Simulation summary

Task: estimate the r2SCAN meta-GGA result for Sr4Se3 (C2/m, #12).
Answer: volume 35 Å^3/atom